Simulation summary

H2O(ads) → OH(ads) + H(ads) on Mo(110) at a Cl precoverage of 8.9 nm⁻², surface cell area 1.12 nm²
functional: RPBE//rev-vdW-DF2
remark: the barrier may be too high, as the path starts above the reactants' lowest state; the layer rearranges into a higher form than its reference, and a lower one may exist
E_a from the adsorbed reactant: 1.65 eV
transition-state energy relative to the gas-phase reactant: 1.73 eV

the reaction N2O* → N2* + O* on Ru(0001) precovered with 1.3 PhEt per nm², 1.59 nm² cell, PhEt: ethylbenzene
functional: rev-vdW-DF2
remark: this method missed its lab check on clean surfaces' barriers
E_a from the adsorbed reactant: 0.15 eV
reverse activation barrier from the separately adsorbed products: 2.79 eV
transition-state energy relative to the gas-phase reactant: -1.30 eV

reaction H2* → 2 H* on Ru/Si-terminated CsCl-type RuSi(110) precovered with 6.2 P per nm², surface cell area 0.97 nm²
functional: optB88-vdW//rev-vdW-DF2
remark: the same calculation in rev-vdW-DF2 missed its lab check on clean surfaces' barriers
E_a from the adsorbed reactant: 0.77 eV
reverse activation barrier from the separately adsorbed products: 0.69 eV
transition-state energy relative to the gas-phase reactant: 0.67 eV

the reaction Hf(N(CH3)2)4(NH3)* → Hf(N(CH3)2)4* + NH3* on Hf/N-terminated HfN(100)
functional: optB88-vdW//rev-vdW-DF2
remark: the same calculation in rev-vdW-DF2 missed its lab check
E_a from the adsorbed reactant: 0.38 eV